Q: What does DD-PBE0 on HSE06 geometries give for interstitial C next to interstitial N in diamond cubic Si (Fd-3m) (charge 0, spin 1/2, about Cs symmetry, nucleus: Si with 1 C at 1.79 Å and 3 Si at 2.33 to 2.39 Å, 1.79 Å from the atom with the most spin) (remark: the isotropic part lacks core polarization)?
A: The isotropic ²⁹Si hyperfine coupling a is 24.0 MHz and the axial ²⁹Si hyperfine coupling b (A∥ = a + 2b) is 1.00 MHz.

Task: estimate the r²SCAN on HSE06 geometries result for the B–B complex (B(C)–B(C)) in 4H-silicon carbide (4H polytype, charge -1, spin 1/2, on the quasi-cubic site of C and the quasi-cubic site of C, about Cs symmetry, nucleus: Si with 3 C at 1.88 to 1.91 Å and 1 B at 1.96 Å, 1.96 Å from the atom with the most spin, mean of 2 alike) (remark: the isotropic part lacks core polarization).
Answer: isotropic ²⁹Si hyperfine coupling a -53.5 MHz and axial ²⁹Si hyperfine coupling b (A∥ = a + 2b) -11.4 MHz

Task: estimate the PBEsol on HSE06 geometries result for P on N's site in β-Si3N4 (P63/m) (charge +1, spin 1/2, on the N site with 3 Si at a mean 1.73 Å, about C3h symmetry, nucleus: Si with 4 N at 1.72 to 1.74 Å, 3.97 Å from the atom with the most spin, mean of 6 alike) (remark: this charge is never the stable one; the isotropic part lacks core polarization).
Answer: isotropic ²⁹Si hyperfine coupling a -0.56 MHz and axial ²⁹Si hyperfine coupling b (A∥ = a + 2b) -0.20 MHz

Task: estimate the DD-PBE0 on HSE06 geometries result for an Os dopant on a Si site in low quartz (silica) (charge +1, spin 1/2, about C2 symmetry, nucleus: Si with 4 O at 1.60 to 1.62 Å, 5.56 Å from the atom with the most spin, mean of 2 alike) (remark: the isotropic part lacks core polarization).
Answer: isotropic ²⁹Si hyperfine coupling a -0.24 MHz and axial ²⁹Si hyperfine coupling b (A∥ = a + 2b) -0.11 MHz

Task: estimate the PBEsol on HSE06 geometries result for a vacancy of Si next to interstitial H in zinc-blende SiGe (F-43m) (an ordered alloy, charge 0, spin 1/2, about Cs symmetry, nucleus: Si with 4 Ge at 2.39 to 2.42 Å, 5.96 Å from the atom with the most spin, mean of 2 alike) (remark: the isotropic part lacks core polarization).
Answer: isotropic ²⁹Si hyperfine coupling a -13.6 MHz and axial ²⁹Si hyperfine coupling b (A∥ = a + 2b) -3.81 MHz